DFT results

HSE06@PBE gives AgAuS in Cmcm a calculated minimum vertical band gap of 1.221 eV.

HSE06@PBE gives a 2D sheet of WMoO6 in Pm (2-layer-thick film) a calculated minimum vertical band gap of 3.319 eV.